Simulation summary

FeNi<sub>3</sub> (I4/mmm), neutral missing nickel atom (site 2 of 2), 32-atom cell, Ni-rich by vdW-DF-cx (remark: doubtful: it includes the strain energy of another functional's geometry) -> defect formation energy 2.29 eV
C, F substituting for C in a sheet, 1 in 32 by PW91 (remark: doubtful) -> calculated widest gap near the Fermi level 0.272 eV